Simulation summary

## interstitial hydrogen in low-density amorphous InGaZnO4 (4.75 g/cm³), 168-atom sample no. 7
HSE06 + transition-state theory with r2SCAN prefactors results
remark: a learned potential made the glass; the activation energy is too high, to judge by measurements
log10 of the defect's diffusivity in cm²/s (charge +1, at 100 °C): -22.6
log10 of the defect's diffusivity in cm²/s (charge +1, at 200 °C): -18.0
log10 of the defect's diffusivity in cm²/s (charge +1, at 300 °C): -15.0
log10 of the defect's diffusivity in cm²/s (charge +1, at 400 °C): -12.9